1. TiWSSe3 (P3m1): GFN1-xTB (tight binding) (remark: doubtful: it relaxed to a cell whose proportions differ from the given one's by over 8%; without LO-TO splitting) top zone-centre optical mode 333 cm^-1